## Cd1 Mg3 S6 Zn2 (space group R3m), neutral Zn vacancy (V_Zn) (site 2 of 2), 48-atom supercell
LDA results
calculated max. energy gap near EF: 1.747 eV
calculated energy gap between occupied and unoccupied states: 0.000 eV

## alpha-AlF3 (space group R-3c), Cl-on-F substitution (Cl_F), 1 out of 24
DD-RSH-CAM results
calculated max. energy gap near EF: 11.79 eV
calculated energy gap between occupied and unoccupied states: 11.79 eV
measured: undoped AlF3 (R-3c): band gap 11.0 eV (approximate value)

## K1 O3 Ta1 (space group Pm-3m), Ra-on-K substitution (Ra_K), 1 out of 8
PBEsol results
calculated max. energy gap near EF: 2.247 eV
calculated energy gap between occupied and unoccupied states: 0.000 eV
measured: undoped K1 O3 Ta1 (perovskite, Pm-3m): band gap 3.6 eV

## Ga4AlSb5 (space group I-4)
HSE06 results
calculated max. energy gap near EF: 1.032 eV
calculated energy gap between occupied and unoccupied states: 1.032 eV
measured: Al0.2Ga0.8Sb (alloy, F-43m): band gap 0.94 eV (300 K, cast ingot, p-type 8.6e17 to 2.8e18 cm-3, optical)

## monoclinic As2Se3 (space group P21/c)
LDA results
remark: doubtful: it relaxed to a cell whose proportions differ from the given one's by over 8%
calculated max. energy gap near EF: 0.536 eV
calculated energy gap between occupied and unoccupied states: 0.536 eV
measured: optical gap 2.0 eV (monoclinic, single crystal, 10 K, direct-transition fit to absorption edge)

## TlAu3O6 (space group C2/m)
HSE06+D3(BJ) results
calculated max. energy gap near EF: 2.474 eV
calculated energy gap between occupied and unoccupied states: 2.474 eV

## Ga1 In1 N4 Sc2 (space group Pmmm), neutral interstitial Li atom (Li_i), 32-atom supercell
HSE06 results
calculated max. energy gap near EF: 1.316 eV
calculated energy gap between occupied and unoccupied states: 0.000 eV

## Au1 Br1 Ca2 O2 (space group R-3m)
GW (G0W0@PBEsol) results
calculated max. energy gap near EF: 4.231 eV
calculated energy gap between occupied and unoccupied states: 4.231 eV

## Al1 Ga1 S1 Se1 (space group P-3m1), neutral antisite Ga on the Al sublattice (Ga_Al), 32-atom supercell
MN12-SX results
calculated max. energy gap near EF: 2.051 eV
calculated energy gap between occupied and unoccupied states: 2.051 eV

## Ga3 In5 Se8 (space group Pm)
HSE06+D3(BJ) results
calculated max. energy gap near EF: 1.191 eV
calculated energy gap between occupied and unoccupied states: 1.191 eV
VRH shear modulus G: 19.96 GPa
modulus of elasticity (Hill average): 50.10 GPa
VRH Poisson's ratio: 0.255

## Al1 Ga3 Se4 (space group P3m1), In-on-Al substitution (In_Al) (site 2 of 2), with 12.5% indium
HSE06+D3 results
calculated max. energy gap near EF: 1.905 eV
calculated energy gap between occupied and unoccupied states: 1.905 eV

## y-Y2Si2O7, Se-on-O substitution (Se_O) (site 5 of 5), 1 out of 28
HSE06 results
calculated max. energy gap near EF: 5.889 eV
calculated energy gap between occupied and unoccupied states: 5.889 eV

## Al3 In1 P4 (space group P-4m2), Sn-on-Al substitution (Sn_Al) (site 1 of 2), 1 out of 12
PBEsol results
calculated max. energy gap near EF: 1.250 eV
calculated energy gap between occupied and unoccupied states: 0.000 eV

## LiNbO3-type MgTiO3
SCAN+rVV10 results
calculated max. energy gap near EF: 3.971 eV
calculated energy gap between occupied and unoccupied states: 3.971 eV
measured: MgTiO3 (R-3): band gap 3.7 eV (298 K)

## Mn2 Se3 V1 (space group Pm)
HSE06 results
calculated max. energy gap near EF: 0.629 eV
calculated energy gap between occupied and unoccupied states: 0.629 eV
largest local magnetic moment (spin contribution): 4.157 μ_B

## Mg1 Se2 Zn1 (space group P3m1), neutral Zn vacancy (V_Zn) (site 2 of 3), 36-atom supercell
HSE06+D3(BJ) results
remark: doubtful: the moment doesn't fit the electron count, so bands are partly filled on this k-mesh
calculated max. energy gap near EF: 2.172 eV
calculated energy gap between occupied and unoccupied states: 0.000 eV
total magnetization of the cell: 1 μ_B
largest local magnetic moment (spin contribution): 0.411 μ_B